{"formula": "a-InGaZnO₄ obtained at a quenching rate of 270 K ps⁻¹", "case": "In atom (bonded to 5 O and 1 H; to 6 O without the defect; 2.02 Å from the defect) at an O vacancy holding one H (charge -1; as H on metal; the missing O was bonded to 2 In and 1 Ga; nearest metals Zn at 1.5 Å, In at 1.9 Å, Zn at 2.1 Å, Zn at 2.6 Å and Ga at 3.0 Å)", "xc": "DFT (r2SCAN)", "remark": "not checked against measurements; a learned potential made the glass; metals trap two of the electrons, and in HSE06 such forms are almost never as stable as charge +1; includes a lasting rearrangement of the glass; without the cell's charged background, about 0.2 eV higher per unit of positive charge; with the core hole its sign may differ", "In 1s binding energy shift in the initial-state approximation, relative to the In mean in the pristine film [eV]": 0.30, "initial-state contribution to the In 1s binding energy shift, referenced to the same atom with no defect present [eV]": 0.13}